Calculated properties

crystal & symmetry & system & functional & result & experiment \\
\hline
EuWO4 & I41/a & - & r²SCAN & density 7.82 g/cm³; formation energy ΔE$_{cp}$ relative to the most competing phases -102 meV per atom; cohesive energy 6.45 eV/atom & - \\
Hf2N2Te & I4/mmm & - & r²SCAN & density 9.92 g/cm³; formation energy ΔE$_{cp}$ relative to the most competing phases 89 meV per atom; cohesive energy 6.46 eV/atom & - \\
B$_{14}$Se$_{5}$ & P1 & - & r²SCAN+rVV10 & density 4.00 g/cm³; formation energy ΔE$_{cp}$ relative to the most competing phases 103 meV per atom; cohesive energy 5.43 eV/atom & - \\
BaAl2O4 & P6322 & - & r²SCAN & density 4.07 g/cm³; cohesive energy 6.26 eV/atom & BaAl2O4 (P63): density 3.99 g/cm³ \\
GdPt$_{2}$Cd$_{7}$ & Pmmm & - & r²SCAN & density 9.58 g/cm³; cohesive energy 2.57 eV/atom; DOS at E$_{F}$ 0.366 per eV per atom & - \\
FeTiN$_{2}$ & R-3m & - & r²SCAN & density 5.74 g/cm³; formation energy ΔE$_{cp}$ relative to the most competing phases 46 meV per atom; cohesive energy 5.73 eV/atom; DOS at E$_{F}$ 0.28 per eV per atom & - \\
Cr$_{2}$AlB$_{2}$ & Pmmn & - & PBE & density 5.32 g/cm³; formation energy ΔE$_{cp}$ relative to the most competing phases 35 meV per atom; cohesive energy 5.27 eV/atom; DOS at E$_{F}$ 0.55 per eV per atom & - \\
ScZnAl & Imma & - & r²SCAN & density 4.42 g/cm³; cohesive energy 3.50 eV/atom; DOS at E$_{F}$ 0.73 per eV per atom & - \\
Ta$_{3}$SiTe$_{6}$ & Pc & - & r²SCAN+rVV10 & density 8.46 g/cm³; formation energy ΔE$_{cp}$ relative to the most competing phases 2 meV per atom; cohesive energy 4.93 eV/atom; DOS at E$_{F}$ 0.37 per eV per atom & - \\
SrCeN$_{2}$ & Pmmn & - & r²SCAN & density 6.18 g/cm³; formation energy ΔE$_{cp}$ relative to the most competing phases 16 meV per atom; cohesive energy 5.22 eV/atom & - \\
YRhIn & P-62m & - & r²SCAN & density 8.04 g/cm³; cohesive energy 4.82 eV/atom; DOS at E$_{F}$ 0.59 per eV per atom & - \\
CsF & I4/mcm & ISPIN = 1 & r²SCAN & density 3.41 g/cm³; cohesive energy 3.58 eV/atom & CsF (Fm-3m): density 4.64 g/cm³ (single crystal), cohesive energy 3.6 eV per atom (from formation heats) \\